According to PBEsol+DMFT, Fe1 O3 Y1 in R-3c, #167 has a largest long-lived d-shell local moment in the paramagnetic state of 4.639 μB and a maximum equal-time d-shell moment of 4.672 μB.

At the PBEsol+DMFT level, Ag2 Au1 Mn1 S4 in I-42m, #121 ((001) in-plane biaxial strain of -0.5%) shows a largest long-lived d-shell local moment in the paramagnetic state of 2.806 μB and a maximum equal-time d-shell moment of 3.216 μB.

At the PBEsol+DMFT level, Co1 Pr1 Si1 in P4/nmm, #129 shows a largest long-lived d-shell local moment in the paramagnetic state of 0.288 μB, a maximum equal-time d-shell moment of 1.408 μB and a quasiparticle mass enhancement of 1.439.

According to PBEsol+DMFT, ScTiMn4 in F-43m (-2% biaxial strain in the (111) plane) has a largest long-lived d-shell local moment in the paramagnetic state of 0.697 μB, a maximum equal-time d-shell moment of 2.129 μB and a quasiparticle mass enhancement of 1.591.

At the PBEsol+DMFT level, Au3 Ru1 in P-6m2, #187 shows a largest long-lived d-shell local moment in the paramagnetic state of 0.711 μB, a maximum equal-time d-shell moment of 1.716 μB and a quasiparticle mass enhancement of 1.598.

At the PBEsol+DMFT level, Pt1 S4 Se2 V2 in C2/m, #12 shows a largest long-lived d-shell local moment in the paramagnetic state of 0.064 μB, a maximum equal-time d-shell moment of 1.768 μB and a quasiparticle mass enhancement of 1.079.

At the PBEsol+DMFT level, Ag1 Ga1 Ir1 Ti1 in F-43m, #216 shows a largest long-lived d-shell local moment in the paramagnetic state of 0.182 μB, a maximum equal-time d-shell moment of 1.567 μB and a quasiparticle mass enhancement of 1.107.

At the PBEsol+DMFT level, TaWMoN3 in R3 shows a largest long-lived d-shell local moment in the paramagnetic state of 0.117 μB, a maximum equal-time d-shell moment of 1.684 μB and a quasiparticle mass enhancement of 1.059.

At the PBEsol+DMFT level, Pt1 Ru1 in P-6m2, #187 shows a largest long-lived d-shell local moment in the paramagnetic state of 0.243 μB, a maximum equal-time d-shell moment of 1.626 μB and a quasiparticle mass enhancement of 1.180.

At the PBEsol+DMFT level, Fe2Si in P-3m1 (-0.5% biaxial strain in the (0001) plane) shows a largest long-lived d-shell local moment in the paramagnetic state of 2.286 μB and a maximum equal-time d-shell moment of 2.562 μB.

According to PBEsol+DMFT, La1 N1 Rh2 Si2 in I4/mmm, #139 has a largest long-lived d-shell local moment in the paramagnetic state of 0.014 μB, a maximum equal-time d-shell moment of 1.158 μB and a quasiparticle mass enhancement of 1.034.

At the PBEsol+DMFT level, LaRhGe3 in Fmm2 shows a largest long-lived d-shell local moment in the paramagnetic state of 0.045 μB, a maximum equal-time d-shell moment of 1.171 μB and a quasiparticle mass enhancement of 1.022.

According to PBEsol+DMFT, In1 Mo2 Sn3 in Fmm2, #42 has a largest long-lived d-shell local moment in the paramagnetic state of 0.199 μB, a maximum equal-time d-shell moment of 1.767 μB and a quasiparticle mass enhancement of 1.144.

According to PBEsol+DMFT, Co2 Ni1 in P-3m1, #164 has a largest long-lived d-shell local moment in the paramagnetic state of 0.801 μB, a maximum equal-time d-shell moment of 1.623 μB and a quasiparticle mass enhancement of 2.207.

At the PBEsol+DMFT level, Hf1 Mo1 Se3 Te1 in P3m1, #156 shows a largest long-lived d-shell local moment in the paramagnetic state of 0.045 μB, a maximum equal-time d-shell moment of 1.791 μB and a quasiparticle mass enhancement of 1.003.

According to PBEsol+DMFT, Ir3 Nb1 in Pm-3m, #221 ((001) in-plane biaxial strain of +0.75%) has a largest long-lived d-shell local moment in the paramagnetic state of 0.040 μB, a maximum equal-time d-shell moment of 1.691 μB and a quasiparticle mass enhancement of 1.011.

According to PBEsol+DMFT, Ba2 Rh1 Ru1 Si2 in P-4m2, #115 has a largest long-lived d-shell local moment in the paramagnetic state of 0.057 μB, a maximum equal-time d-shell moment of 1.390 μB and a quasiparticle mass enhancement of 1.028.

At the PBEsol+DMFT level, As1 Nb1 Zr1 in I4/mmm, #139 shows a largest long-lived d-shell local moment in the paramagnetic state of 0.073 μB, a maximum equal-time d-shell moment of 1.686 μB and a quasiparticle mass enhancement of 1.044.

At the PBEsol+DMFT level, C3 Ti2 V1 in P-3m1, #164 shows a largest long-lived d-shell local moment in the paramagnetic state of 0.134 μB, a maximum equal-time d-shell moment of 1.714 μB and a quasiparticle mass enhancement of 1.127.

According to PBEsol+DMFT, N2 Ti1 Zn1 in I-42d, #122 ((001) in-plane biaxial strain of +4.5%) has a largest long-lived d-shell local moment in the paramagnetic state of 0.000 μB and a maximum equal-time d-shell moment of 1.335 μB.

At the PBEsol+DMFT level, NbTaW2Si2 in Fmm2 (on the lattice of HfTaW2Si2) shows a largest long-lived d-shell local moment in the paramagnetic state of 0.091 μB, a maximum equal-time d-shell moment of 1.722 μB and a quasiparticle mass enhancement of 1.026.

According to PBEsol+DMFT, Cu2 Fe1 I4 in I-42m, #121 has a largest long-lived d-shell local moment in the paramagnetic state of 3.863 μB and a maximum equal-time d-shell moment of 3.885 μB.

At the PBEsol+DMFT level, Ba2 Mn1 O6 Te1 in Fm-3m, #225 ((001) in-plane biaxial strain of -0.75%) (remark: not the ground state) shows a largest long-lived d-shell local moment in the paramagnetic state of 4.800 μB and a maximum equal-time d-shell moment of 4.821 μB.

At the PBEsol+DMFT level, B27 TiSi ((100) in-plane biaxial strain of -0.8%) shows a largest long-lived d-shell local moment in the paramagnetic state of 0.039 μB, a maximum equal-time d-shell moment of 1.638 μB and a quasiparticle mass enhancement of 1.136.